Computed values

clean (110) surface of molybdenum, Zn atom (bonded to 4 Mo of the surface) of the adsorbed product of the step ZnEt* → Zn* + Et* (earlier: ZnEt2 dissociates at its bond to Et), 0.89 nm⁻² coverage by r2SCAN+rVV10 (remark: the product may have lower forms) => minimum adsorbate–substrate bond length d(Zn–Mo) 2.57 angstrom, longest Zn–Mo bond length to the surface 2.97 angstrom, z coordinate relative to the highest non-hydrogen atom of the slab without adsorbate 2.0 angstrom